Computed values

a-SiO₂ with 4.1 OH/nm², etch step (*O)3SiF + HF(g) + H2O(g) → (*O)2SiF2 + *OH + H2O(g) (HF breaking the Si-O back bond, with H2O as the proton's relay), four-coordinate silicon site, initial bond distances 1.59 Å to fluorine and 1.60, 1.62 and 1.63 Å to oxygen, 1.45 nm² cell; r2SCAN+rVV10 (remark: one patch of a glass that a learned potential made; one site of one small amorphous model; the reference surface relaxed to a lower form; the surface is metastable, as it has a lower form); zero-point energy correction to the activation barrier, relative to the adsorbed state: -0.04 eV; ZPE correction to the transition-state energy (vs. separated reactants): 0.14 eV; ZPE correction to the coadsorption energy of the two reactant molecules before reaction: 0.18 eV; zero-point contribution to the reaction energy with reactants and products both at infinite separation: 0.09 eV
Si(100) 2×1 with both atoms of every dimer bearing one F, etch step (*Si)2(*SiF)Si• + C2F6(g) → (*Si)2(*SiF)SiF + CF3(CF2)(g) (the dangling bond taking F from C2F6), 1.18 nm² supercell; r2SCAN+rVV10; zero-point energy correction to the activation barrier, relative to the adsorbed state: -0.07 eV; ZPE correction to the transition-state energy (vs. separated reactants): -0.05 eV; zero-point correction to the adsorption energy before reaction: 0.02 eV; zero-point contribution to the reaction energy with reactants and products both at infinite separation: -0.05 eV